{"compound": "NiPt", "space_group": "Pm-3m", "system": "at 1.5 GPa", "method": "GGA-PBEsol", "theoretical energy band gap [eV]": 0.00, "measured": "Pt0.5Ni0.5 (alloy, disordered fcc, Fm-3m) at ambient pressure: band gap = 0 eV (a metal, no gap)"}